At the PET-OMAD-S (machine-learned potential) level, the ruthenium vanadium oxide RuVO<sub>4</sub> in Cmmm, No. 65 (+3% biaxial strain in the (001) plane) shows an average volume per atom of 10 A^3/atom.

According to PBE, LaScTa2Se8 in No. 8 has an average volume per atom of 28 A^3/atom.

At the rev-vdW-DF2 level, NiMgN<sub>2</sub>Cl<sub>2</sub> in Amm2, No. 38 shows an average volume per atom of 16 A^3/atom.

According to PET-OMAD-S+D3(BJ) (machine-learned potential), Sn3S2Se4 in P3m1 (+1.5% uniaxial strain along [1-100]) (remark: doubtful: it relaxed to a cell whose proportions differ from the given one's by over 8%) has an average volume per atom of 23 A^3/atom.